DFT results

Sn3CdHgSe5 (Cm, No. 8) / LDA / formation energy -0.34 eV per atom